DFT results

Formula & Case & Theory & Remark & log10 D (cm²/s) at 100 °C, E$_F$ at the CBM, with trapping in charge state 0 & log10 D (cm²/s) at 200 °C, E$_F$ at the CBM, with trapping in charge state 0 & log10 D (cm²/s) at 300 °C, E$_F$ at the CBM, with trapping in charge state 0 & log10 D (cm²/s) at 400 °C, E$_F$ at the CBM, with trapping in charge state 0 \\
\hline
V_O in a-InGaZnO$_4$ (cooling rate 270 K/ps) & 168-atom sample no. 8 & DD-PBE0 + transition-state theory with r²SCAN prefactors & a learned potential made the glass; not checked against measurements; corrected for the glass's own relaxation & -28.3 & -22.6 & -18.9 & -16.3 \\